crystal; space group; case; method; remark; result; observed
In₂Ga₂Al₃N₇; Cm, #8; neutral Al-on-In antisite (site 1 of 2), 28-atom simulation cell; hybrid DFT (HSE06); -; "calculated maximum gap around the Fermi energy 2.900 eV; calculated HOMO-LUMO gap 2.900 eV"; -
B7N4P3; Imm2; Si substituting for B (site 5 of 7), 14.3% Si; hybrid DFT (HSE06); -; calculated HOMO-LUMO gap 0.000 eV; -
FrAgSnF₆; P312, #149; -; HISS; -; "VRH shear modulus G 6.54 GPa; Young's modulus (Voigt–Reuss–Hill average) 17.67 GPa; elastic stiffness c11 35.71 GPa; elastic stiffness c12 24.85 GPa; elastic stiffness c13 12.40 GPa; elastic stiffness c33 20.82 GPa"; -
ZrMo₂N₃; P6₃/mcm, #193; -; PET-OMat-S (machine-learned potential); -; "elastic stiffness c44 208.5 GPa; Voigt-Reuss-Hill Poisson ratio ν_VRH 0.271"; -
HfMn₂P₂; -; (100)-oriented film, thickness ≈ 8 Å, indices referred to the ordered cell, Cr substituted for the outermost Mn; DFT (PBEsol); -; net magnetic moment μ 0.4 μB per atom; -
(001) TaPt₂ surface; Pnma, #62; film thickness 17.0 Å; r²SCAN+D3(BJ); -; calculated bandgap energy 0.0 eV; -
(001) Hf₂Ta₂C₃ surface; C2/m, #12; film thickness 15.9 Å; hybrid DFT (HSE06); -; DOS within ~0.2 eV of EF 0.268 states/eV per atom; -
Mg₂LaPt₂; I4/mmm, #139; -; DFT (PBEsol); -; DOS within ~0.4 eV of EF 0.468 states/eV per atom; -
Mn₃CrPt₁₂; Im-3m, #229; -; DFT (r2SCAN); -; "orbital moment of the most magnetic element 0.011 Bohr magnetons; alloy formation enthalpy from the Pm-3m parent compounds MnPt₃ and CrPt₃ 4.018 meV atom⁻¹; Voigt-Reuss-Hill Poisson ratio ν_VRH 0.319; polycrystalline P-wave velocity 4.465 km/s; transverse elastic wave velocity in the polycrystal 2.304 km/s; Debye characteristic temperature from elastic data 312.0 K"; -
moissanite-6H (silicon carbide); -; Fe-for-Si substitution (site 3 of 3), site fraction 1/24; WC; doubtful; calculated maximum gap around the Fermi energy 0.615 eV; undoped SiC (6H, P63mc): band gap 3.0 eV (298 K)
Nb₈CN₃; P-3m1, #164; neutral C-on-N antisite (site 2 of 2), 48-atom simulation cell; DFT (PBEsol); -; DOS within ~0.4 eV of EF 0.412 states/eV per atom; -
Mg₂TiSn; P4/mmm, #123; neutral interstitial N, 32-site supercell, all Δμ = 0 relative to the elemental phases; DFT (PBEsol); -; formation enthalpy -2.4 eV; -
Ta₄C₂SeS₃; Pm, #6; -; HSE06+D3(BJ); -; "DOS within ~0.4 eV of EF 0.200 states/eV per atom; alloy formation enthalpy from the R-3m parent compounds Ta₂CS₂ and Ta₂CSe₂ 0.810 meV atom⁻¹"; -
MgCd₂Se₃; Cc, #9; -; DFT (r2SCAN); -; CBM effective mass 0.15 m_e; -
Ta₆W₅Al; C2/m, #12; neutral Ta vacancy (next to 2 Al, 6 Ta and 6 W), 24-atom simulation cell; hybrid DFT (HSE06); -; DOS within ~0.4 eV of EF 0.595 states/eV per atom; -
(10-10) Rb₂NaIrBr₆ surface; P-3m1, #164; film thickness 12.7 Å; DFT (r2SCAN); -; ionization energy 5.2 eV; -
HfPdSi; P2₁/m, #11; -; r²SCAN+D3(BJ); doubtful: it includes the strain energy of another functional's geometry; ΔEf -1.0 eV/atom; -
Sr₂Na₄SeS₃; Cm, #8; -; PBEsol+D3(BJ); doubtful; orientationally averaged effective hole mass (harmonic average) 0.942 m_e; -
Ga₃P₂As; P6₃mc, #186; Hg-for-Ga substitution (next to 1 As and 3 P), site fraction 1/24; DFT (r2SCAN); -; "lattice parameter along the a axis 3.898 Å; lattice parameter c 19.37 Å; average bond length at the dopant site (4 nearest neighbors) 2.514 Å; change in average atomic volume 0.811 %"; -
(10-10) PdWP₂ surface; P6₃/mmc, #194; film thickness 11.8 Å; DFT (PBEsol); -; vacuum work function 4.9 eV; -
(100) Mg₂YGa₄ surface; C2/c, #15; film thickness 8.1 Å; DFT (PBEsol); -; E_surf 1.0 J/m^2; -
BaMgCu2; R-3m; -; DFT (PBEsol); -; minimum optical phonon frequency ω_min at the Γ point (imaginary modes negative) 63.05 cm⁻¹; -
TiCo2NiSi5; P3m1; neutral Ni vacancy, 36-atom cell; DFT (r2SCAN); -; DOS within ~0.4 eV of EF 0.366 states/eV per atom; -
Mo₂Si₃C₅; Imm2, #44; -; PET-MAD-S 1.6 (machine-learned potential); -; bulk modulus K 197 GPa; -
Y₃Cu₂Al; P4/mmm, #123; -; DFT (r2SCAN); -; "lattice parameter along the a axis 3.487 Å; lattice parameter c 10.72 Å"; -
RuRh4Pt4; -; (100) film, about 8 Å thick (on the ordered crystal's own axes); vdW-DF3-opt1; -; vacuum work function 5.1 eV; -
SrAu2Al2; P4/nmm; (100) surface, 4.4 Å film; DFT (PBEsol); -; E_surf 1.0 J/m^2; -
HfCo₆Zn₅; -; (010)-oriented film, film thickness ~12 Å, {110}-oriented with respect to the parent cubic axes, Hg in place of the outermost Zn; WC; -; net magnetic moment μ 0.3 μB per atom; -
Cs2FeF4; I4/mmm; -; DFT (PBEsol); -; maximum site-projected spin moment 3.443 Bohr magnetons; -
fergusonite lutetium niobate; -; -; hybrid DFT (HSE06); -; ΔEf -3.3 eV/atom; -
Au₄GeSb₃; Pm-3m, #221; neutral Ge-on-Au antisite (next to 6 Sb), 32-site supercell, all Δμ = 0 relative to the elemental phases; AM05; doubtful: it includes the strain energy of another functional's geometry; formation enthalpy 0.2 eV; -
MgScGa; P-62m, #189; -; r²SCAN+D3(BJ)-ATM; -; ΔEf -0.5 eV/atom; -